Computed values

r2SCAN+U gives monoclinic KMn(CO$_3$)(PO$_4$) (P2$_1$) an effective mass of electrons of 3.40 m0.
r2SCAN meta-GGA gives cubic Mn$_2$CrAl intermetallic (Fm$\bar{3}$m) a CIE 1976 lightness of 68, an a* (CIELAB colour) of 4, a yellowness (b*) of -12 and a CIELAB chroma C* of 12.
r2SCAN+rVV10 predicts that triclinic C$_8$H$_8$Ag$_2$N$_4$O$_5$S (P$\bar{1}$) has a bulk modulus B of 38 GPa.
r2SCAN meta-GGA gives tetragonal ZrPd$_{12}$In$_3$ intermetallic (P4/mmm) a reflectance at 450 nm of 56 %, a reflectance at 550 nm of 67 %, a reflectance at 633 nm of 65 % and a reflectance at 650 nm of 64 %.
r2SCAN+rVV10 predicts that orthorhombic SnSiP (Cmcm) has an electron occupation of the 5s subshell per tin atom of 1.7, a centroid of the occupied Sn 5s PDOS (E$_F$ = 0) of -6.76 eV, an electron occupation of the 5p subshell per tin atom of 2.2, a centroid of the occupied Sn 5p PDOS (E$_F$ = 0) of -3.73 eV, an electron occupation of the 3p subshell per silicon atom of 2.6 and a centroid of the occupied Si 3p PDOS (E$_F$ = 0) of -5.48 eV.
r2SCAN meta-GGA predicts that monoclinic zirconium nickel germanide Zr$_2$NiGe$_2$ (C2/m) has a Zr 4d PDOS at E$_F$ (states/eV/Zr atom) of 0.96, a Ni 3d PDOS at E$_F$ (states/eV/Ni atom) of 0.55, a Ge 4s PDOS at E$_F$ (states/eV/Ge atom) of 0.008 and a Ge 4p PDOS at E$_F$ (states/eV/Ge atom) of 0.13.
r2SCAN meta-GGA gives orthorhombic MgZrAu$_4$ intermetallic (Cmmm) a C$_{abs}$/V of a small sphere in water (400–700 nm) of 12 μm²/μm³ and a C$_{abs}$/V of a small sphere in water (700–1350 nm) of 7.6 μm²/μm³.
HSE06 hybrid DFT predicts that monoclinic copper gold fluoride Cu$_2$AuF$_8$ (C2/m) has a calculated VBM–CBM gap of 0.58 eV.